Computed values

Calculations on interstitial Ti in 3C-SiC (space group F-43m) (charge +4) with HSE (remark: from a small supercell, whose images affect the defect strongly) yield a d_Ti–C (4 nearest C) of 1.91 angstrom, a Ti–C stretching force constant for the 4 nearest C neighbors of 18.3 eV/Å², a d_Ti–Si (6 nearest Si) of 2.41 angstrom and a Ti–Si stretching force constant for the 6 nearest Si neighbors of 11.9 eV/Å².